First-principles data

Within DFT-PBEsol, NbRh2Cu (P4/mmm) is found to have an elastic constant C13 of 206.2 GPa, an elastic constant C33 of 354.0 GPa, an elastic constant C44 of 133.5 GPa, a Drude plasma energy (mean over directions) of 3.743 eV, a Drude plasma energy (in the basal plane) of 3.866 eV and a Drude plasma energy (along c) of 3.484 eV.

Within DFT-HSE06, RhIn2 (Cmc21) (+1.5% uniaxial strain along [001]) is found to have a volume of 22 Å³ per atom.

Within PET-OMAD-S (machine-learned potential), MoP2 (C2/m) is found to have a lowest optical phonon at the zone centre (negative if imaginary) of 178.3 cm⁻¹.

Within DFT-r2SCAN, Ti5TaAl2C4 (P-3m1) is found to have a density of states within about 0.4 eV of the Fermi level of 0.327 states/eV per atom.

Within DFT-PBEsol, Cd4MgTe5 (Imm2) is found to have a mean electron effective mass of 0.08 electron masses.

Within DFT-HSE06, ordered YTe1.25Se0.75 (Fmm2) is found to have a density of states within about 0.4 eV of the Fermi level of 0.140 states/eV per atom.

Within DFT-HSE06, HfGaSb (P4/nmm) is found to have a volume of 21 Å³ per atom.

Within rSCAN, PdNiTe4 (P2/m) (+2.25% shear strain between [001] and [010]) is found to have a density of states within about 0.2 eV of the Fermi level of 0.461 states/eV per atom.